1. a-InGaZnO4 obtained at a quenching rate of 270 K ps⁻¹, Ga atom (bonded to 4 O; 2.81 Å from the defect) at interstitial H (charge +1; as a hydroxyl; nearest metals Zn at 2.3 Å, Zn at 2.4 Å, Ga at 2.5 Å, Ga at 2.8 Å and In at 3.2 Å): r2SCAN meta-GGA (remark: such values missed their lab check; a learned potential made the glass; the sign means little, as η is near 1) gallium-71 quadrupolar coupling C_Q -12.0 MHz, quadrupolar asymmetry 0.94
2. Ga2O3 (amorphous), Ga atom (bonded to 4 O; 3.60 Å from the defect) at an O vacancy (charge 0; the missing O was bonded to 3 Ga; nearest metals Ga at 1.5 Å, Ga at 1.6 Å, Ga at 2.5 Å, Ga at 3.3 Å and Ga at 3.3 Å): r2SCAN meta-GGA (remark: such values missed their lab check; a learned potential made the glass) gallium-71 quadrupolar coupling C_Q -21.7 MHz, quadrupolar asymmetry 0.74